DFT results

Crystal; Case; Theory; Remark; Quadrupole coupling C_Q of ¹⁷O [MHz]
low-density non-crystalline InGaZnO4 (mass density 5.24 g/cm³); "O atom (bonded to 1 In, 1 Ga and 1 Zn; 3.16 Å from the defect) at interstitial H (charge -1; as H on metal; nearest metals Zn at 1.6 Å, Zn at 1.7 Å, Ga at 2.7 Å, Zn at 3.1 Å and In at 3.1 Å)"; HSE06 on r²SCAN geometries; "such values missed their lab check; a learned potential made the glass; usually not the lowest form at this charge"; 3.78